formula & space group & case & method & remark & result \\
\hline
4H-CSi & P6$_{3}$mc & V$_\text{Si}$-B$_\text{C}$, at the h site of Si and the k site of C, spin moment 2 μB in charge state -1 and 1 μB in charge state -2 & r2SCAN meta-GGA & the same atoms are lower as another defect; such energies were too low in their lab check & photon energy of vertical emission on electron capture at charge -1, if radiative 0.32 eV; vertical photoionization energy for electron emission from charge state -2 0.93 eV; vertical photoluminescence energy for hole capture at charge -2 1.67 eV; vertical excitation energy from the VBM to the defect level, initial charge state -1 2.29 eV \\
diamond cubic Si & Fd-3m & Ge on Si's site next to interstitial N, net spin 1 μB at charge 0 and 0 μB at charge -1, in a metastable form at charge 0 & r2SCAN meta-GGA & such energies were too low in their lab check & photon energy of vertical emission on electron capture at charge 0, if radiative 0.52 eV; vertical photoionization energy for electron emission from charge state -1 0.72 eV; vertical photoluminescence energy for hole capture at charge -1 0.05 eV; vertical excitation energy from the VBM to the defect level, initial charge state 0 0.26 eV \\
baddeleyite-type HfO$_{2}$ & - & Ni$_\text{i}$, total magnetization (μB): 0 for q = +2, 1 for q = +1 & DD-r2SCAN & a lower electronic state was found; such values missed their lab check & photon energy of vertical emission on electron capture at charge +2, if radiative 2.09 eV; vertical photoionization energy for electron emission from charge state +1 4.88 eV \\
monoclinic O$_{2}$Zr & - & Mg$_\text{Zr}$, total magnetization (μB): 1 for q = -1, 0 for q = -2 & HSE06 hybrid DFT & one charge is never the lowest (negative U); such energies were too low in their lab check & photon energy of vertical emission on electron capture at charge -1, if radiative 2.82 eV \\
cubic diamond (C) & - & V$_\text{C}$-N$_\text{C}$, total magnetization (μB): 1 for q = 0, 2 for q = -1 & DD-r2SCAN & may be a broken-symmetry spin state; such values missed their lab check & photon energy of vertical emission on electron capture at charge 0, if radiative 2.67 eV; vertical photoionization energy for electron emission from charge state -1 2.90 eV; vertical photoluminescence energy for hole capture at charge -1 2.69 eV; vertical excitation energy from the VBM to the defect level, initial charge state 0 2.92 eV \\